First-principles data

Crystal	Symmetry	System	Functional	Remark	Result
pre-perovskite PbTiO3	I4/m	(001) in-plane biaxial strain of +1%	DFT-PBEsol	-	mh* (harmonic average over directions) 1.136 mₑ; ΔE vs. the undeformed cell 0.483 meV atom⁻¹; half-trace of the in-plane stress tensor (compression negative) 0.839 GPa
Al1 Lu1 O3	R3c	(0001) in-plane biaxial strain of -0.8%	rSCAN	-	mh* (harmonic average over directions) 1.729 mₑ
AgAuS	Fddd	-	PBE+D3(BJ)	doubtful: the gap is so narrow that the bands may be inverted	mh* (harmonic average over directions) 0.758 mₑ
O8 Pb1 Si1 Ti2	P3m1	at a pressure of 1 GPa	DFT (r2SCAN)	doubtful	mh* (harmonic average over directions) 2.678 mₑ